Computed values

YSc2InAs4 (space group I4/mmm); DFT (r2SCAN); lowest optical phonon at the zone centre (negative if imaginary): 26.35 cm⁻¹
Mn6InGeC2 (space group P4/mmm); MACE-MPA-0 (machine-learned potential); lowest optical phonon at the zone centre (negative if imaginary): 99.23 cm⁻¹
wurtzite MgTe (space group P63mc); MACE-MPA-0 (machine-learned potential); lowest optical phonon at the zone centre (negative if imaginary): 36.45 cm⁻¹
NaSn2AsBr2 (space group P-6m2); SevenNet-l3i5 (machine-learned potential); lowest optical phonon at the zone centre (negative if imaginary): 24.71 cm⁻¹